Simulation summary

With MACE-MPA-0 (machine-learned potential), we obtain for Sc$_{2}$InN$_{3}$ [P4/mmm] (+1.5% uniaxial strain along [001]) a lowest zone-centre optic mode frequency (negative when imaginary) of 87.22 cm-1.
Calculations on WReS6 [P4/m] with GGA-PBEsol yield an electronic DOS in a window of about ±0.2 eV centered on the Fermi energy of 0.358 states/eV per atom.
With LDA, we obtain for Ba$_{2}$NbPbO$_{6}$ [P4/mmm] (at 2.5 GPa) an electronic DOS in a window of about ±0.2 eV centered on the Fermi energy of 0.082 states/eV per atom.
Calculations on wurtzite ZnS [P63mc] (+2.4% uniaxial strain along [11-20]) with GGA-PBEsol yield a unit-cell parameter a of 3.779 Å, a unit-cell parameter c of 6.182 Å, a crystallographic density D$_{x}$ of 4.164 g/cc, a mean NN distance of 2.322 Å, a min. S–1NN distance of 2.322 Å and a largest S–ligand distance in the first coordination shell of 2.333 Å. Measurements on unstrained ZnS (wurtzite 2H, P63mc) find a density of 4.09 g/cm³ (X-ray density). Measurements on unstrained ZnS (wurtzite, P63mc) find a = 3.814, c = 6.258 Å (metastable phase, stable above 1020 C).